Computed values

## Si2_ad → 2 Si_ad on Ru(0001)
harmonic transition-state theory on optB88-vdW//rev-vdW-DF2 results
remark: the same calculation in rev-vdW-DF2 missed its lab check on barriers
log10 of the reverse reaction rate per site in s⁻¹ at unit coverages and 300 °C: 9.5

## the reaction CHNH* → HCN* + H* on Si-terminated tetragonal MoSi2(112)
harmonic transition-state theory on optB88-vdW//rev-vdW-DF2 results
remark: the same calculation in rev-vdW-DF2 missed its lab check on barriers; the surface itself rearranges
log10 of the reverse reaction rate per site in s⁻¹ at unit coverages and 300 °C: 0.8

## reaction TiBr4* + SiH3* → TiBr3* + SiH3Br* on Si-terminated C49-TiSi2(021) (axes a < c < b)
harmonic transition-state theory on RPBE//rev-vdW-DF2 results
remark: the surface itself rearranges; the barrier may be too low, as DFT didn't follow the whole path; DFT didn't follow the whole path
log10 of the reverse reaction rate per site in s⁻¹ at unit coverages and 300 °C: 9.1

## AlH3Cl* dissociation to AlH3* + Cl* at the (110) surface of molybdenum
harmonic transition-state theory on optB88-vdW//rev-vdW-DF2 results
remark: the same calculation in rev-vdW-DF2 missed its lab check on barriers
log10 of the reverse reaction rate per site in s⁻¹ at unit coverages and 300 °C: 5.5